DFT results

When the band of the Si-H stretch of SiH bonded to three Si (one mode per cell) at the reacting site after the step SiH2Cl2(g) → SiHCl2* + H* (at the two atoms of one dimer (bare Si and bare Si)) on clean 2×1-reconstructed Si(001) surface (lateral cell size 2.4 nm²) is calculated with rev-vdW-DF2 (remark: the product may have lower forms), the harmonic frequency ω is 2084 1/cm.

We ran r2SCAN+rVV10 on a surface W atom (bonded to H and 10 W, and to 2 C of the adsorbate; 0.1 Å above the adsorbate-free surface's top heavy atom) beside reacted EtI (split into C2H5 (on W) and I (on W)) on bare W(110) surface (adsorbed at an areal density of 0.88/nm²) (remark: other products may be lower) and found that its r(W-H) is 2.01 angstrom, its minimum W–W bond length is 2.72 angstrom, its maximum W–W bond length is 3.18 angstrom, its shortest surface–adsorbate W–C distance is 2.41 angstrom and its maximum W–C bond distance to the adsorbate is 2.52 angstrom.

When V_O near the Si4O5N2/Si(001) interface (1.5 Å into the amorphous Si4O5N2 from interface 1, site bonded to 2 Si, E_F at the VBM of Si, vs. O2 molecules) is calculated with DFT-r2SCAN (remark: one site in one model; not checked against measurements), the ΔE_f, charge state 0 is 5.40 eV.

We ran r2SCAN+rVV10 on the etch step (*O)3SiF + HF(g) + H2O(g) → (*O)2SiF2 + *OH + H2O(g) (HF breaking the Si-O back bond, with H2O as the proton's relay) on amorphous SiO2 surface with 1.4 free OH/nm² (central Si with r(Si–F) = 1.58 Å and r(Si–O) = 1.62, 1.64, 1.66 Å before reaction, scissile bond 1.66 Å, A_cell = 1.45 nm²) (remark: one patch of a glass that a learned potential made; one site of one small amorphous model; the surface is metastable, as it has a lower form) and found that its zero-point correction to the barrier measured from the separated reactants is 0.17 eV.

When a short-circuited Mo(110)/wurtzite Al0.67Sc0.33N(0001)/Mo(110) capacitor (8 cation planes thick, ordered alloy with zigzag chains of the rarer cation, bcc Mo strained to fit the film, abrupt single-domain model, with 2/3 N added for each outermost cation at its top interface, polarized toward the top interface, at the interface that the polarization points toward) is calculated with r2SCAN+rVV10 (remark: not checked against measurements), the area-normalised count of contacts from film nitrogen to electrode molybdenum is 21.7 per nm², the length of the shortest contact between nitrogen in the film and molybdenum in the electrode is 2.00 angstrom, the average contact length d_avg from nitrogen in the film to molybdenum in the electrode is 2.08 angstrom, the area-normalised count of contacts from film scandium to electrode molybdenum is 8.4 per nm², the length of the shortest contact between scandium in the film and molybdenum in the electrode is 3.14 angstrom and the average contact length d_avg from scandium in the film to molybdenum in the electrode is 3.47 angstrom.

When Mo-substitutional Os in freestanding ML 2H-MoS2 is calculated with dielectric-dependent range-separated hybrid r2SCAN (remark: such values missed their lab check), the (2+/+) thermodynamic transition level above the valence band edge is 0.51 eV, the (2+/+) thermodynamic transition level below the conduction band edge is 2.25 eV, the ε(+2/+1) − E_vac is -6.15 eV, the (+/0) thermodynamic transition level above the valence band edge is 1.35 eV, the (+/0) thermodynamic transition level below the conduction band edge is 1.40 eV and the ε(+1/0) − E_vac is -5.31 eV.

We ran DFT (LDA) on polar orthorhombic (Pca21) Hf0.5Zr0.5O2 with Ga on 6.25% of the cation sites and compensating vacancies on 1.56% of the O sites ((111) film at -1% biaxial strain, one quasi-random Hf15Zr15Ga2O63 cell, uniform polarization reversal with oxygen crossing the cation planes, through Pbcm) (remark: not checked against measurements) and found that its polarization switching barrier is 129.7 meV per formula unit, its total energy change on polarization reversal with the dopant configuration frozen is 5.8 meV per formula unit and its P_s = ΔP/2 along the c axis is 70.5 μC cm⁻².

We ran r2SCAN-D4//ωB97X-D3(BJ) on a ligand-exchange intermediate for Ni(CH2CHCH2)2(g) + Al(CH3)3(g) → Ni(CH2CHCH2)(CH3)(g) + Al(CH2CHCH2)(CH3)2(g) (in the singlet state, with the new bonds and those yet to be cleaved) (remark: not checked against measurements) and found that its ΔH(298 K) relative to separated reactants is -35.4 kJ mol⁻¹.

When cyclo[CCHCH2CH2CHCHCHCH] adsorbate on the Si-terminated IrSi(011) facet (axes b < a < c) is calculated with optB88-vdW//rev-vdW-DF2 (remark: the same calculation in rev-vdW-DF2 missed its lab check), the formation energy relative to CH4(g) and H2(g) is 7.96 eV.

When SiH2I adsorbed on the (111) facet of NiSi2 with Si as the terminating layer is calculated with RPBE//rev-vdW-DF2 (remark: the same calculation in rev-vdW-DF2 missed its lab check), the formation energy w.r.t. SiH4(g) + HI(g) + H2(g) is -0.93 eV.

We ran harmonic transition-state theory on RPBE//rev-vdW-DF2 on the reaction TiCpCl2* → TiCpCl* + Cl* on N/Ti-terminated TiN(100) and found that its log10 k_fwd (s⁻¹) at 200 °C is 5.3, its log10 k_fwd (s⁻¹) at 300 °C is 6.7, its log10 k_fwd (s⁻¹) at 400 °C is 7.6 and its log10(k_rev/s⁻¹) at 300 °C, per site at unit coverages is 9.3.

When the gas-phase dissociative electron attachment e⁻ + Mo(NtBu)2Br2 → Mo(NtBu)2Br + Br⁻ is calculated with B2GP-PLYP-D3(BJ)//ωB97X-D3(BJ) (remark: not checked against measurements; spin-contaminated), the thermochemical threshold E_th(0 K) is 0.83 eV.

We ran ωB97M-V//ωB97X-D3(BJ) on gaseous Mo(NtBu)F (name: (tert-butylimido)fluoromolybdenum) and found that its Mo 5s component of the MO hosting the attached electron after geometry relaxation of the anion is 66 %, its Mo 4d component of the MO hosting the attached electron after geometry relaxation of the anion is 30 % and its √⟨r²⟩ of the excess-electron orbital at the anion's equilibrium structure is 2.1 angstrom.

When Ta(CH3)3(ads) → Ta(CH3)2(ads) + CH3(ads) on ε-TaN(10-11) (N termination) is calculated with harmonic transition-state theory on optB88-vdW//rev-vdW-DF2 (remark: the same calculation in rev-vdW-DF2 missed its lab check on barriers), the log10 k_fwd (s⁻¹) at 200 °C is 10.0, the log10 k_fwd (s⁻¹) at 300 °C is 10.5, the log10 k_fwd (s⁻¹) at 400 °C is 10.8 and the log10(k_rev/s⁻¹) at 300 °C, per site at unit coverages is 6.3.

We ran DFT-PBEsol on Hf0.5Zr0.5O2:Si (6.25 cat%) in the monoclinic P21/c phase (ε_xx = ε_yy = +3% referred to the polar phase's (111) plane, this phase's own lowest-energy orientation, one SQS realization, Hf15Zr15Si2O64) (remark: not checked against measurements) and found that its min(a_pc, b_pc, c_pc) is 4.972 angstrom, its length of the middle pseudocubic axis is 5.178 angstrom and its largest pseudocubic lattice parameter is 5.274 angstrom.

When an extra Sr atom in hydrogenated amorphous silicon nitride (SiN:H) with 20% H (mean over cells' lowest sites) is calculated with DFT-r2SCAN (remark: not checked against measurements; the glass is a bond-switching model; the guest binds to a flaw of the glass in some cells; a charge between them is left out, as it didn't stay on the guest), the (2+/0) thermodynamic transition level above the valence band edge is 1.70 eV.

We ran DFT-r2SCAN on a complex of arsenic on the nitrogen site and a hydrogen interstitial defect in GaN (charge -1, Cs symmetry, local vibrational mode: the highest of 3, mainly a stretch of Ga-H) and found that its harmonic frequency ω is 1872 1/cm and its harmonic vibrational frequency of the deuterated defect (H → D) is 1336 1/cm.

When an isolated pair of neutral Be and Hg atoms (lowest electronic state found, classical scattering by the repulsive part of the potential, by centre-of-mass energy) is calculated with scalar-relativistic Hartree-Fock (remark: not checked against measurements), the momentum-transport cross section for collisions at 100 eV is 2.64 Å², the momentum-transport cross section for collisions at 300 eV is 1.47 Å², the momentum-transport cross section for collisions at 1000 eV is 0.672 Å² and the momentum-transport cross section for collisions at 3000 eV is 0.295 Å².

When H2O adsorbed on a full inhibitor layer of acetic acid (bound by AcOH + OH* → C2H3O2* + H2O; 6.7 per nm²) on OH-terminated amorphous HfO2 (6.7 OH nm⁻²) (lateral cell area: 1.19 nm²) is calculated with r2SCAN+rVV10 (remark: one patch of a glass that a learned potential made), the d_min(H_molecule–O_surface) is 1.93 angstrom and the net molecular charge in the adsorbed state (Bader partitioning) is -0.02 e.

When an O atom (in OH; bonded to H, and to Si of the surface; accepting an H bond from O) of reacted H2O2 (split into 2 × OH (on Si)) on bare (010) surface of NiSi (space group Pnma, b < a and b < c) (adsorbed at an areal density of 0.89/nm²) is calculated with r2SCAN+rVV10 (remark: the thin slab distorts; the surface is metastable, as it has a lower form; other products may be lower), the r(O-H) is 0.96 angstrom, the bond length between adsorbate O and surface Si is 1.68 angstrom, the r(H···A) as hydrogen-bond acceptor from O–H is 1.87 angstrom and the height z (z = 0 at the top heavy atom of the adsorbate-free surface) is 1.6 angstrom.

When an O atom (bonded to 3 In and 1 Zn; 2.87 Å from the defect) at an O vacancy holding two H (charge +2; as one H on metal and a hydroxyl; the missing O was bonded to 1 In and 2 Zn; nearest metals Zn at 1.9 Å, In at 2.2 Å, Zn at 2.4 Å, In at 3.1 Å and Zn at 3.6 Å) in a-In–Ga–Zn–O with cation ratio In:Ga:Zn = 2:1:3 is calculated with HSE06 on r2SCAN geometries (remark: such values missed their lab check; a learned potential made the glass), the ¹⁷O QCC (C_Q) is 3.84 MHz.

When a Co atom (bonded to 5 C and Co) of intact adsorbed dicobalt hexacarbonyl tert-butylacetylene on clean RuAl(110) (adsorbed at an areal density of 1.00/nm²) is calculated with r2SCAN ΔSCF on r2SCAN+rVV10 geometries (remark: not checked against measurements; at best metastable, as a reacted form is lower; less sure for a transition metal in a compound), the core-level Co 2p3/2 binding-energy shift (relative to Co bonded to 5 C and Co in gaseous CCTBA, after adding the adsorbate-free surface's work function) is -2.11 eV, the initial-state part of the Co 2p3/2 shift (relative to Co bonded to 5 C and Co in gaseous CCTBA, after adding the adsorbate-free surface's work function) is -0.07 eV and the final-state (screening) part of the Co 2p3/2 shift (relative to Co bonded to 5 C and Co in gaseous CCTBA, after adding the adsorbate-free surface's work function) is -2.04 eV.

We ran HSE06-D3(BJ)//r2SCAN+rVV10 on the ligand transfer F* + SiCl4 → Cl* + SiFCl3, which hands Cl to a top Al atom (originally bonded to 5 F) on five-coordinate site of α-AlF3(01-12) (lateral cell area of 1.92 nm²) (remark: not checked against measurements) and found that its reactant adsorption energy before reaction (negative means binding) is -0.64 eV and its reaction energy from the separated reactants to the adsorbed products, before desorption is -0.46 eV.

When the polar Pca2₁ phase of Hf0.5Zr0.5O2 with 6.25 cat.% Ge (Hf15Zr15Ge2O64 SQS (one configuration), (001) film strained biaxially by +1%, collective polarization reversal with role reversal of polar and spacer layers) is calculated with DFT (LDA) (remark: not checked against measurements), the polarization switching barrier is 18.2 meV per formula unit, the total energy change on polarization reversal with the dopant configuration frozen is -0.2 meV per formula unit and the P_s = ΔP/2 along the c axis is 45.0 μC cm⁻².